Calculated properties

Formula & Space group & Case & Method & Result \\
\hline
D022-type trinickel aluminide & - & - & MVS & average DOS within approximately ±0.2 eV of the Fermi level 1.197 states/eV per atom; Fermi-surface average of vF 1.939 10⁵ m/s \\
Cr7Ge & Pm-3 & +1% biaxial strain parallel to (001) & DFT-PBEsol & average DOS within approximately ±0.2 eV of the Fermi level 0.924 states/eV per atom; strain energy Es 3.895 meV per atom; mean in-plane normal stress in the tension-positive convention 5.208 GPa \\